Calculated properties

HgPbTe2 (P4/mmm) / MS2 / E_mix (ref. PbTe and HgTe, both Fm-3m): 58.79 meV per atom